A neutral Si vacancy (next to 6 Ti and 3 Zr) in ZrTiSi (P31m) (27-atom cell, from the pure elements) was studied in HSE06 (remark: doubtful: it includes the strain energy of another functional's geometry), where its E_form equals 4.7 eV.